First-principles data

Compound & Functional & Work of separation (WoS) [J m⁻²] & Smallest atom-to-atom distance between the two slabs [Å] & Dipole at the interface [eV] \\
\hline
AlSb(110) [F4̄3m]/InGaSb₂(100) [P4̄m2] [zincblende (110)], lattice match 2 & r2SCAN+rVV10 & 1.35 & 2.67 & -0.03 \\